1. ordered CdS0.5Se0.5 in P-4m2, #115, uniaxially strained by +2% along [100], zero transverse strain: PET-OMat-S (machine-learned potential) softest optical mode frequency at q = 0 (negative if unstable) 49.84 cm-1